Calculated properties

Compound  Space group  System  Theory  E_f [eV]
ordered Cd₀.₂₅Zn₀.₇₅S  P3m1  neutral vacant S site (Vac_S) (site 2 of 4), pure-element reservoirs, 32-atom supercell  PET-OMat-S+D3(BJ) (machine-learned potential)  3.9